Calculated properties

Formula & Symmetry & System & Functional & Remark & Result \\
\hline
InCu$_{3}$O$_{2}$ & R-3m & - & PBE & - & lattice constant a 5.935 Å; lattice constant c 9.822 Å \\
Co$_{2}$PdPt$_{3}$Ni$_{2}$ & Amm2 & - & PET-OMat-S (machine-learned potential) & - & shear modulus (Hill average) 89.69 GPa; Young's modulus (Hill average) 230.2 GPa; highest zone-centre vibration of the computed cell 236.6 cm⁻¹; energy of mixing from CoPt2Ni and CoPd2Ni in the Cmmm structure -6.173 meV/atom; Poisson's ratio (Hill average) 0.283; longitudinal speed of sound in a polycrystal 4.534 km/s \\
VN & F-43m & (110) surface, 10.8 Å film & r²SCAN+rVV10 & doubtful: it includes the strain energy of another functional's geometry & surface energy 1.83 J/m² \\
HfZrTiSiO$_{8}$ & I-4m2 & - & PBE & - & static permittivity 18.6 \\